amorphous Si3N4 with 4.3 NH2 and 4.3 NH per nm², reaction NH2* + PhCOOH → C7H5O2* + NH3 (PhCOOH = benzoic acid), 1.16 nm² cell
functional: optB88-vdW//r²SCAN+rVV10
remark: not checked against measurements; its edge-sharing tetrahedra may be unusually reactive; one patch of a glass that a learned potential made; the slab has a lower form
reaction energy (from the separated reactants to the adsorbed products): -1.09 eV
reaction energy (from the separated reactants to the separated products): -0.74 eV
desorption energy of the gaseous product: 0.35 eV

a-InGaZnO4 (low density, 5.53 g/cc), In atom (bonded to 5 O; 3.38 Å from the defect) at interstitial H (charge -1; as H on metal; nearest metals Zn at 1.6 Å, Zn at 1.7 Å, In at 3.2 Å, In at 3.4 Å and Zn at 3.4 Å)
functional: HSE06 on r²SCAN geometries
remark: such values missed their lab check, which had only other elements; a learned potential made the glass; usually not the lowest form at this charge
quadrupole coupling C_Q of ¹¹⁵In: 312 MHz